Computed values

an antiparallel bilayer of CdI2-type ZnBr2 on HfSe2 midway between AbC AcB and AbC BaC stacking, sites lettered from the bottom, anions in capitals, strained to a common lattice by HSE06-D3(BJ) on r2SCAN+rVV10 geometries (remark: not checked against measurements) => electrostatic potential step (vacuum above minus below) 64.4 mV
molybdenum(IV) sulfide, knocked-on sulfur atom, 2H polytype, bonded to 3 Mo, 150-atom cell at 0 K, at r2SCAN+rVV10's lattice, kicked along [-0.18 -0.82 1 0.12], 50° from pointing at a bonded neighbour, on a line that passes 0.8 Å from the Mo atom 3.9 Å ahead, one trajectory after a recoil of 24.8 eV by r2SCAN molecular dynamics => time of the highest potential energy 85.2 fs, distance of the struck atom from its site (at the highest potential energy) 3.79 Å, closest Mo-Mo approach in the cell 2.68 Å, closest Mo-S approach in the cell 1.85 Å, closest S-S approach in the cell 1.67 Å
cubic rocksalt (B1) GaN with zinc and tungsten substituting 25% and 8.33% of the cations, respectively, stress-free, one quasi-random Ga32Zn12W4N48 cell by r2SCAN+rVV10 => effective coordination number of Ga 5.7, mean bond length of Ga 2.102 Å, effective coordination number of Zn 5.8, mean bond length of Zn 2.189 Å, effective coordination number of W 4.8, mean bond length of W 1.977 Å
amorphous In-Zn-O with In:Zn = 1:1, In atom (bonded to 6 O; 3.80 Å from the defect) at an O vacancy holding one H (charge -1; as H on metal; the missing O was bonded to 3 In; nearest metals In at 2.1 Å, In at 2.2 Å, In at 2.3 Å, Zn at 3.1 Å and Zn at 3.2 Å) by HSE06 on r2SCAN geometries (remark: such values missed their lab check, which had only other elements; a learned potential made the glass; it may ionize in a larger cell; metals trap two of the electrons, and in HSE06 such forms are almost never as stable as charge +1) => quadrupole coupling C_Q of ¹¹⁵In -80 MHz
inward diffusion of N at the Si/Ti-terminated TiSi(210) surface, axes b < c < a, 1.0 N atoms/nm², from its most stable site up to 2.15 Å deep to that 2.15 to 4.3 Å deep by RPBE + harmonic transition-state theory on rescaled rev-vdW-DF2 geometries and vibrations (remark: not checked against measurements) => log10 of the rate constant in s⁻¹ (200 °C) -1.6, log10 of the rate constant in s⁻¹ (300 °C) 1.0, log10 of the rate constant in s⁻¹ (400 °C) 2.8
gas-phase oxidative addition Ir(EtCp)(CO) + CH3CH2I → Ir(C2H5)(EtCp)I(CO) by ωB97X-D3(BJ) => Hirshfeld charge on the Ir in the product 0.17 e
InGaZnO<sub>4</sub> (amorphous, quench rate = 3 K/ps), O atom (bonded to 2 In and 1 Ga; 2.50 Å from the defect) at an O vacancy holding one H (charge -1; as H on metal; the missing O was bonded to 2 In and 2 Zn; nearest metals In at 1.7 Å, Zn at 1.9 Å, In at 2.1 Å, Zn at 2.4 Å and Ga at 3.4 Å) by DFT-r2SCAN (remark: such values missed their lab check; a learned potential made the glass; it may ionize in a larger cell; metals trap two of the electrons, and in HSE06 such forms are almost never as stable as charge +1) => quadrupole coupling C_Q of ¹⁷O 5.42 MHz, field-gradient asymmetry η 0.11
gaseous GaMe2(OMe), name: methoxodimethylgallium by binary-encounter-Bethe (BEB) theory on Hartree-Fock orbitals with an ωB97M-V threshold (remark: not checked against measurements) => total electron-impact ionization cross section at 10 eV 0.0291 Å²
ML ZrS<sub>2</sub>/ML In<sub>2</sub>Te<sub>3</sub> vdW heterostructure (In<sub>2</sub>Te<sub>3</sub> in the polar α-In<sub>2</sub>Se<sub>3</sub> phase), 2×2 on √3×√3 cells, rotated by 30°, the polar layer strained to fit, as the polar layer's dipole switches from away from ZrS2 to toward it by rev-vdW-DF2 (remark: not checked against measurements; rough, as the gap is nearly or fully closed) => change in the electrostatic potential step (vacuum above minus below) 1.107 V, change in the mean electrostatic potential at ZrS2's atoms relative to the polar layer's 0.274 V
SiH3CH3 adsorbed on Si-terminated NbSi2(10-12) precovered with 5.2 I per nm², 1.53 nm² cell by rev-vdW-DF2 (remark: this method missed its lab check on clean surfaces; the surface itself rearranges; an adsorbed state may be short-lived; it binds differently on the clean surface) => change in adsorption energy from the clean surface (positive if weaker) 0.44 eV
reaction Pt(CH3)3(Cp)* + H* → Pt(CH3)3* + CpH* on Si-terminated PtSi(011) (axes b < a < c) precovered with 2.5 H per nm², 1.58 nm² cell by rev-vdW-DF2 (remark: this method missed its lab check on clean surfaces' barriers; the path may rise further; only an estimate, as no saddle converged) => activation barrier from the separately adsorbed reactants 1.20 eV
MoO2 adsorbed on Si-terminated Mo3Si(110) precovered with 11.8 O per nm², 1.35 nm² cell by rev-vdW-DF2 (remark: the surface itself rearranges; the layer rearranges into a higher form than its reference, and a lower one may exist; the layer has a lower arrangement that the search missed) => shortest bond from adsorbate Mo to surface Si 2.42 Å, shortest bond from adsorbate Mo to surface Mo 2.80 Å, shortest bond from adsorbate O to surface Si 1.67 Å, longest Mo-O bond length within the adsorbate 1.88 Å
HfF4(100), ligand transfer F* + Sn(acac)2 → acac* + SnF(acac), which hands acac to a top Hf atom (originally bonded to 6 F), 1.52 nm² cell by HSE06-D3(BJ)//r2SCAN+rVV10 (remark: r2SCAN+rVV10 missed its lab check on barriers; a lower path may exist; no saddle was found) => activation barrier (from the adsorbed state) 0.54 eV
amorphous In-Ga-O with In:Ga = 1:5, Ga atom (bonded to 4 O; 3.90 Å from the defect) at interstitial H (charge -1; as a hydroxyl; nearest metals Ga at 2.6 Å, Ga at 2.6 Å, Ga at 2.7 Å, Ga at 2.8 Å and Ga at 3.0 Å) by DFT-r2SCAN (remark: such values missed their lab check; a learned potential made the glass; metals trap two of the electrons, and in HSE06 such forms are almost never as stable as charge +1; includes a lasting rearrangement of the glass; the sign means little, as η is near 1) => quadrupole coupling C_Q of ⁷¹Ga 19.2 MHz, field-gradient asymmetry η 0.90
polar orthorhombic Pca21 phase of HfO<sub>2</sub> in which lanthanum replaces 12.5% of the cations, filling consecutive cation planes normal to c one at a time, and 3.12% of the oxygen atoms are removed for charge balance, stress-free, Hf28La4O62 cell by DFT (LDA) (remark: not checked against measurements; the polar phase is strongly distorted) => theoretical band gap (counting any defect levels) 3.70 eV
ferroelectric o-phase (Pca21) Hf<sub>0.5</sub>Zr<sub>0.5</sub>O<sub>2</sub> (001) layer between two grounded Ti-terminated TiN (111) contacts, 8 cation planes thick, ordered alloy, rock-salt TiN strained to fit the film, abrupt single-domain model, polarization counted from cubic fluorite, with 1/6 O removed for each outermost cation at its top interface, at the bottom electrode by PBEsol with a finer k-mesh on r2SCAN+rVV10 geometries (remark: the same calculation in r2SCAN+rVV10 missed its lab check; a band edge is near the Fermi level in r2SCAN+rVV10, so carriers may spill into the film; electrons in the film probably pin an interface's barrier; includes any change in the interface's bonding) => change in the electron barrier on polarization switching (pointing away from the electrode minus toward it) 0.37 eV
C<sub>2</sub>H<sub>5</sub> on Me-amd-precovered Ru(0001) (3.1 Me-amd/nm²), 1.59 nm² cell, Me-amd: N,N'-dimethylacetamidinate by rev-vdW-DF2 => shortest bond from adsorbate C to surface Ru 2.16 Å, longest C-H bond length within the adsorbate 1.12 Å, C-C bond length within the adsorbate 1.52 Å
amorphous In-Ga-O with In:Ga = 1:2, O atom (bonded to 3 Ga; 2.92 Å from the defect) at an O vacancy (charge 0; the missing O was bonded to 3 Ga; nearest metals Ga at 1.6 Å, Ga at 1.7 Å, Ga at 2.3 Å, Ga at 2.9 Å and Ga at 3.1 Å) by HSE06 on r2SCAN geometries (remark: such values missed their lab check; a learned potential made the glass) => quadrupole coupling C_Q of ¹⁷O 4.99 MHz
otherwise clean AlN(11-20), reaction C2H5* + H* → C2H6(g) (recombinative desorption) at two bonded surface atoms (Al-C2H5 and N-H), 1.07 nm² cell by transition-state theory on RPBE//r2SCAN+rVV10 (remark: r2SCAN+rVV10 missed its lab check on barriers) => log10 of the rate constant of crossing the barrier in s⁻¹ (1100 °C) 8.1, log10 of the rate constant of crossing the barrier in s⁻¹ (1350 °C) 8.9, log10 of the rate constant of crossing the barrier in s⁻¹ (1600 °C) 9.5
P impurity at a coherent Ir(111)–Ru(0001) interface, one solute atom per 0.77 nm², matched at 1:1 surface cells, rotated by 0°, Ru strained by 0.5% and 0.5% by RPBE (remark: the same calculation in r2SCAN missed its lab check; an idealized interface, with no sites tried inside the Ru; the conductor would break within itself first) => Rice-Wang change in the work of separation per solute atom (negative if embrittling) (solute on the Ru fracture surface) -3.21 eV
atomic H adsorbed on Si-terminated MnP-type RhSi(011) (axes b < a < c) precovered with 15.2 Si per nm², 1.58 nm² cell by rev-vdW-DF2 => shortest bond from adsorbate H to surface Si 1.50 Å
diamond cubic Si (Fd-3m), Au on Si's site next to interstitial Mn, charge -1, spin 5/2, about C3v symmetry, nucleus: Si with 4 Si at 2.36 to 2.44 Å and 1 Mn at 2.73 Å, 2.73 Å from the atom with the most spin, mean of 3 alike by PBEsol on HSE06 geometries (remark: not a gapped ground state in this method; sensitive to the k-mesh) => net spin on the atom (in its Voronoi cell) 0.045 electrons
a shorted capacitor of tetragonal (P4mm) PbZr0.5Ti0.5O3 (001) between Rh-ended RhAl(001) electrodes, 17 cation planes thick, ending in PbO, ordered alloy, CsCl-type RhAl strained to fit the film, abrupt single-domain model by HSE06 band edges on the r2SCAN+rVV10 line-up (remark: this method missed its lab check; the electrode is strained by up to 5.2%) => electron barrier (interface that the polarization points away from) 1.70 eV, electron barrier (interface that the polarization points toward) 1.28 eV, hole barrier (interface that the polarization points away from) 1.84 eV, hole barrier (interface that the polarization points toward) 2.25 eV
overlayer of NH on Al-terminated Ni<sub>2</sub>Al<sub>3</sub>(10-11), 1.21 nm² cell by optB88-vdW//rev-vdW-DF2 (remark: not checked against measurements; the surface itself rearranges) => mean formation energy per adsorbate (6.6 per nm², against NH3(g) and H2(g)) -1.28 eV, mean formation energy per adsorbate (8.3 per nm², against NH3(g) and H2(g)) -1.19 eV, mean formation energy per adsorbate (10.8 per nm², against NH3(g) and H2(g)) -1.14 eV, mean formation energy per adsorbate (12.4 per nm², against NH3(g) and H2(g)) -1.06 eV, mean formation energy per adsorbate (13.2 per nm², against NH3(g) and H2(g)) -0.89 eV